DFT results

## CdCu<sub>2</sub>SSe<sub>3</sub>Sn (Cm), +2% strain applied along the [010] axis
DFT-PBEsol results
lowest optical phonon at the zone centre (negative if imaginary): 48.59 cm⁻¹

## AlMn<sub>2</sub>Pb (I4mm)
DFT-HSE06 results
remark: doubtful: differences from other cells or methods may come from unequal k-meshes, smearings or other settings
lowest optical phonon at the zone centre (negative if imaginary): 67.92 cm⁻¹

## Ag<sub>3</sub>Ti (P6<sub>3</sub>/mmc), (0001)-plane biaxial strain: +2%
DFT-PBEsol results
lowest optical phonon at the zone centre (negative if imaginary): 56.54 cm⁻¹

## AsCdP<sub>3</sub>Sn<sub>2</sub>Zn (P1), (001)-plane biaxial strain: -1%
MACE-MPA-0 (machine-learned potential) results
lowest optical phonon at the zone centre (negative if imaginary): 58.60 cm⁻¹

## ZrPt2SSe5 (P3m1), +2.25% uniaxial strain along [0001], other dimensions held
rVV10 results
lowest optical phonon at the zone centre (negative if imaginary): 21.74 cm⁻¹

## Ca<sub>2</sub>F<sub>6</sub>Sr (P-31m)
DFT-r2SCAN results
lowest optical phonon at the zone centre (negative if imaginary): 63.79 cm⁻¹
mean electronic relative permittivity: 2.021
long-wavelength refractive index (mean over directions): 1.421
birefringence (extraordinary less ordinary index): -0.035

## Rh2MnAl (P4/mmm)
HISS results
lowest optical phonon at the zone centre (negative if imaginary): 142.3 cm⁻¹

## HfS<sub>2</sub>Se<sub>4</sub>Zr<sub>2</sub> (P3m1), at 1.5 GPa
rVV10 results
lowest optical phonon at the zone centre (negative if imaginary): 25.15 cm⁻¹